compound & symmetry & system & method & remark & γ$_{surf}$ [J/m2] \\
\hline
AlInNSb & P3m1 & (11-20)-oriented surface, 7.8 Å film & PBEsol & - & 0.22 \\
PdZrSc$_2$ & P4/mmm & (110)-oriented surface, 4.6 Å film & HSE06 & doubtful: it includes the strain energy of another functional's geometry & 1.22 \\
MnWTa$_2$ & Pmma & (001)-oriented surface, 8.8 Å film & r2SCAN+rVV10 & - & 3.50 \\
Pd$_7$Pt$_2$ & P-62m & (10-10)-oriented surface, 19.7 Å film & vdW-DF-cx & doubtful: it includes the strain energy of another functional's geometry & 2.01 \\
YGaSe2 & R-3m & (11-20) surface, 4.0 Å film & WC & doubtful: it includes the strain energy of another functional's geometry & 0.57 \\
PtIrZr$_2$Si$_2$ & Pmn2$_1$ & (100)-oriented surface, 7.8 Å film & MACE-MPA-0 (machine-learned potential) & - & 2.24 \\
ZnCu$_2$Au & I4/mmm & (100)-oriented surface, 5.6 Å film & PBEsol & - & 1.46 \\
Al$_5$Ni$_4$Ru & C2/m & (110)-oriented surface, 7.7 Å film & WC & doubtful: it includes the strain energy of another functional's geometry & 2.22 \\
CrBr2 & P42/mnm & (001) surface, 3.7 Å film & HSE06 & doubtful: it includes the strain energy of another functional's geometry & 0.20 \\
chalcopyrite SnCdSb$_2$ & - & (110)-oriented surface, 4.6 Å film & PBEsol & - & 0.40 \\
rubidium copper trichloride & I4/mmm & (100)-oriented surface, 13.6 Å film & PBEsol & - & 0.17 \\
AuScBa & P4/nmm & (101)-oriented surface, 12.1 Å film & AM05 & doubtful: it includes the strain energy of another functional's geometry & 1.00 \\
Ga$_2$Sc$_2$La & I4/mmm & (100)-oriented surface, 4.4 Å film & r²SCAN & - & 1.18 \\
MnGaB & Cmmm & (110) surface, 8.3 Å film & CHGNet 0.3.0 (machine-learned potential) & - & 1.25 \\
AlNaSe$_2$ & I4/mcm & (100)-oriented surface, 7.5 Å film & PBEsol & - & 0.18 \\
HgCdO$_2$ & R-3m & (11-20)-oriented surface, 7.0 Å film & PBEsol & - & 0.48 \\